Calculated properties

Calculations on the formation of NH₂* and H* from NH₃* on the Ir(211) slab with EtCp preadsorbed at a surface density of 1.6 nm⁻² (lateral cell area: 1.82 nm²) with RPBE//rev-vdW-DF2 yield an activation energy from the adsorbed reactant of 0.91 eV and an activation energy of the reverse reaction from the separately adsorbed products of 1.59 eV.

Calculations on the surface reaction CH₃OH_ads → CH₃O_ads + H_ads on Ru(0001) with 5.9 × 10¹⁴ cm⁻² of preadsorbed CO (lateral cell area: 1.02 nm²) with RPBE//rev-vdW-DF2 yield an activation energy from the adsorbed reactant of 1.09 eV, an activation energy of the reverse reaction from the separately adsorbed products of 1.29 eV and a ΔE_TS relative to the clean surface (gas-phase reference for both) of 0.31 eV.

Calculations on the surface step BH₂OC(CH₃)(CHC(CH₃)(O))* → BHOC(CH₃)(CHC(CH₃)(O))* + H* on the Rh(211) surface with rev-vdW-DF2 (remark: this method missed its lab check; a lower, chelated state may have been missed) yield an activation energy from the adsorbed reactant of 0.28 eV.